Calculated properties

V3MnGa2C2 (P3m1)
functional: PBEsol+DMFT
largest screened d-shell local moment in the paramagnetic phase: 1.644 Bohr magnetons
max. instantaneous d moment: 2.471 Bohr magnetons

CoNi2Cu3Al6 (Pm)
functional: PBEsol+DMFT
largest screened d-shell local moment in the paramagnetic phase: 0.246 Bohr magnetons
max. instantaneous d moment: 1.331 Bohr magnetons
ratio of the quasiparticle effective mass to the band mass: 1.232

FeGaO4 (I41md), -0.8% biaxial strain in the (001) plane
functional: PBEsol+DMFT
largest screened d-shell local moment in the paramagnetic phase: 2.842 Bohr magnetons
max. instantaneous d moment: 3.109 Bohr magnetons

FeAlSn (I4mm)
functional: PBEsol+DMFT
largest screened d-shell local moment in the paramagnetic phase: 0.858 Bohr magnetons
max. instantaneous d moment: 1.825 Bohr magnetons
ratio of the quasiparticle effective mass to the band mass: 2.780

VPt4 (C2/m)
functional: PBEsol+DMFT
largest screened d-shell local moment in the paramagnetic phase: 0.340 Bohr magnetons
max. instantaneous d moment: 1.908 Bohr magnetons
ratio of the quasiparticle effective mass to the band mass: 1.101

TiCo2Zn3 (Cmmm), on the lattice of MnCo2Zn3
functional: PBEsol+DMFT
largest screened d-shell local moment in the paramagnetic phase: 0.317 Bohr magnetons
max. instantaneous d moment: 1.691 Bohr magnetons
ratio of the quasiparticle effective mass to the band mass: 1.465

CoZrO3 (R-3)
functional: PBEsol+DMFT
largest screened d-shell local moment in the paramagnetic phase: 2.880 Bohr magnetons
max. instantaneous d moment: 2.903 Bohr magnetons

V2SiGe (Pmc21)
functional: PBEsol+DMFT
largest screened d-shell local moment in the paramagnetic phase: 0.609 Bohr magnetons
max. instantaneous d moment: 1.971 Bohr magnetons
ratio of the quasiparticle effective mass to the band mass: 1.638

Ir4Ni2Pd3 (Immm)
functional: PBEsol+DMFT
largest screened d-shell local moment in the paramagnetic phase: 0.239 Bohr magnetons
max. instantaneous d moment: 1.056 Bohr magnetons
ratio of the quasiparticle effective mass to the band mass: 1.260

Fe5CoRh2 (I4/mmm), -2.25% biaxial strain in the (001) plane, other dimensions held
functional: PBEsol+DMFT
largest screened d-shell local moment in the paramagnetic phase: 2.368 Bohr magnetons
max. instantaneous d moment: 2.655 Bohr magnetons

CoNi3 (I4/mmm)
functional: PBEsol+DMFT
largest screened d-shell local moment in the paramagnetic phase: 1.376 Bohr magnetons
max. instantaneous d moment: 1.784 Bohr magnetons
ratio of the quasiparticle effective mass to the band mass: 2.895

Sc2TaMn (Imm2)
functional: PBEsol+DMFT
largest screened d-shell local moment in the paramagnetic phase: 0.324 Bohr magnetons
max. instantaneous d moment: 1.912 Bohr magnetons
ratio of the quasiparticle effective mass to the band mass: 1.137

PdAu2F5 (C2/m)
functional: PBEsol+DMFT
largest screened d-shell local moment in the paramagnetic phase: 1.726 Bohr magnetons
max. instantaneous d moment: 1.802 Bohr magnetons

FeTi2Ga2 (P4/mbm), +1.5% biaxial strain in the (001) plane
functional: PBEsol+DMFT
largest screened d-shell local moment in the paramagnetic phase: 0.934 Bohr magnetons
max. instantaneous d moment: 2.029 Bohr magnetons
ratio of the quasiparticle effective mass to the band mass: 2.084

PdAl2Br4Cl2 (I4/mmm)
functional: PBEsol+DMFT
largest screened d-shell local moment in the paramagnetic phase: 0.086 Bohr magnetons
max. instantaneous d moment: 0.986 Bohr magnetons
ratio of the quasiparticle effective mass to the band mass: 1.034

TaMnNi5Rh (Pmmm), +0.8% uniaxial strain along [010]
functional: PBEsol+DMFT
largest screened d-shell local moment in the paramagnetic phase: 3.669 Bohr magnetons
max. instantaneous d moment: 3.807 Bohr magnetons

TiPt2Al4 (R-3m), -0.75% biaxial strain in the (11-20) plane
functional: PBEsol+DMFT
largest screened d-shell local moment in the paramagnetic phase: 0.589 Bohr magnetons
max. instantaneous d moment: 1.743 Bohr magnetons
ratio of the quasiparticle effective mass to the band mass: 1.360

CoAu2CuGe2 (Immm)
functional: PBEsol+DMFT
largest screened d-shell local moment in the paramagnetic phase: 0.350 Bohr magnetons
max. instantaneous d moment: 1.423 Bohr magnetons
ratio of the quasiparticle effective mass to the band mass: 1.367

MoNi7 (Fm-3m)
functional: PBEsol+DMFT
largest screened d-shell local moment in the paramagnetic phase: 0.432 Bohr magnetons
max. instantaneous d moment: 1.802 Bohr magnetons
ratio of the quasiparticle effective mass to the band mass: 1.831

MnPb3S2Te2 (R-3m)
functional: PBEsol+DMFT
largest screened d-shell local moment in the paramagnetic phase: 4.837 Bohr magnetons
max. instantaneous d moment: 4.854 Bohr magnetons

cubic perovskite SmNiO3, started as Pm-3m
functional: PBEsol+DMFT
largest screened d-shell local moment in the paramagnetic phase: 0.443 Bohr magnetons
max. instantaneous d moment: 1.297 Bohr magnetons
ratio of the quasiparticle effective mass to the band mass: 2.365

CrIrTe (Cmcm), at 6 GPa
functional: PBEsol+DMFT
largest screened d-shell local moment in the paramagnetic phase: 0.224 Bohr magnetons
max. instantaneous d moment: 1.989 Bohr magnetons
ratio of the quasiparticle effective mass to the band mass: 1.232

Y2Pd6In (P-3m1)
functional: PBEsol+DMFT
largest screened d-shell local moment in the paramagnetic phase: 0.006 Bohr magnetons
max. instantaneous d moment: 0.683 Bohr magnetons
ratio of the quasiparticle effective mass to the band mass: 1.012

Co4CuSe8 (F-43m)
functional: PBEsol+DMFT
largest screened d-shell local moment in the paramagnetic phase: 0.098 Bohr magnetons
max. instantaneous d moment: 1.356 Bohr magnetons
ratio of the quasiparticle effective mass to the band mass: 1.153